DFT results

Task: estimate the DFT-PBE result for Mg2Cd (Cmcm, orthorhombic) (+0.8% uniaxial strain along [010]).
Answer: volume 21.9 Å^3/atom